DFT results

[DFT (r2SCAN)] Ca2Au3Zn4Ga [No. 115]: σ_abs/V for a small spherical nanoparticle in water at λ = 400–700 nm = 22 μm²/μm³, σ_abs/V for a small spherical nanoparticle in water at λ = 700–1350 nm = 3.3 μm²/μm³
[r2SCAN+rVV10] Y2SnP [No. 166]: σ_abs/V for a small spherical nanoparticle in water at λ = 400–700 nm = 21 μm²/μm³, σ_abs/V for a small spherical nanoparticle in water at λ = 700–1350 nm = 6.1 μm²/μm³
[DFT (r2SCAN)] La2C2O [C2/c]: σ_abs/V for a small spherical nanoparticle in water at λ = 400–700 nm = 29 μm²/μm³, σ_abs/V for a small spherical nanoparticle in water at λ = 700–1350 nm = 7.5 μm²/μm³
[DFT (r2SCAN)] ordered Ba0.5Sr0.5Pt [No. 38]: σ_abs/V for a small spherical nanoparticle in water at λ = 400–700 nm = 14 μm²/μm³, σ_abs/V for a small spherical nanoparticle in water at λ = 700–1350 nm = 4.9 μm²/μm³
[DFT (r2SCAN)] Sc4SbS3 [No. 194]: σ_abs/V for a small spherical nanoparticle in water at λ = 400–700 nm = 34 μm²/μm³, σ_abs/V for a small spherical nanoparticle in water at λ = 700–1350 nm = 8.0 μm²/μm³
[DFT (r2SCAN)] LaRhPdSnAs [No. 129]: σ_abs/V for a small spherical nanoparticle in water at λ = 400–700 nm = 21 μm²/μm³, σ_abs/V for a small spherical nanoparticle in water at λ = 700–1350 nm = 7.8 μm²/μm³
[DFT (r2SCAN)] YbPdAuSi2 [I-4m2]: σ_abs/V for a small spherical nanoparticle in water at λ = 400–700 nm = 24 μm²/μm³, σ_abs/V for a small spherical nanoparticle in water at λ = 700–1350 nm = 6.2 μm²/μm³
[DFT (r2SCAN)] Ti3GaB4 [Pmmm]: σ_abs/V for a small spherical nanoparticle in water at λ = 400–700 nm = 13 μm²/μm³, σ_abs/V for a small spherical nanoparticle in water at λ = 700–1350 nm = 5.2 μm²/μm³
[DFT (r2SCAN)] La2ScP3 [P-3m1]: σ_abs/V for a small spherical nanoparticle in water at λ = 400–700 nm = 11 μm²/μm³, σ_abs/V for a small spherical nanoparticle in water at λ = 700–1350 nm = 4.5 μm²/μm³
[DFT (r2SCAN)] BaGa2Al4 [No. 65]: σ_abs/V for a small spherical nanoparticle in water at λ = 400–700 nm = 8.6 μm²/μm³, σ_abs/V for a small spherical nanoparticle in water at λ = 700–1350 nm = 3.3 μm²/μm³
[r2SCAN+rVV10] Ca2BiAs2 [No. 127]: σ_abs/V for a small spherical nanoparticle in water at λ = 400–700 nm = 14 μm²/μm³, σ_abs/V for a small spherical nanoparticle in water at λ = 700–1350 nm = 11 μm²/μm³
[DFT (r2SCAN)] Zr3N2 [No. 166]: σ_abs/V for a small spherical nanoparticle in water at λ = 400–700 nm = 22 μm²/μm³, σ_abs/V for a small spherical nanoparticle in water at λ = 700–1350 nm = 4.8 μm²/μm³